Computed values

At the DFT-PBEsol level, Ga5P3As2 [Imm2] shows a lowest zone-centre optic mode frequency (negative when imaginary) of 68.61 1/cm.
According to DFT-PBEsol, Al substituting for Pt in L12 Pt3Ag [Pm-3m] (1 in 24) has a substitution energy E_sub of -2.03 eV.
At the DFT (LDA) level, a neutral Al-on-Sc antisite (site 1 of 2) in Sc3In2AlN6 [P-3m1] (36-atom cell, from the pure elements) (remark: doubtful: it includes the strain energy of another functional's geometry) shows a defect formation energy of 2.34 eV.
At the HISS level, In4AlP2As3 [Cm] shows a m_e* of 0.08 m0.